{"formula": "Au2YLa", "sg": "P4/mmm, tetragonal", "xc": "r2SCAN", "unscreened plasma energy of free electrons [eV]": 4.83, "least unscreened plasma energy over polarisations [eV]": 3.71, "lowest plasmon [eV]": 11.85, "plasmonic quality −ε1/ε2 at 633 nm": 0.26, "sunlight absorbed by an opaque piece [%]": 38, "daylight through a 10 nm film [%]": 34}
{"formula": "GaSrSi", "sg": "P-6m2, hexagonal", "xc": "r2SCAN", "unscreened plasma energy of free electrons [eV]": 4.11, "least unscreened plasma energy over polarisations [eV]": 3.02, "lowest plasmon [eV]": 12.80, "interband onset [eV]": 0.75, "sunlight absorbed by an opaque piece [%]": 57, "daylight through a 10 nm film [%]": 37}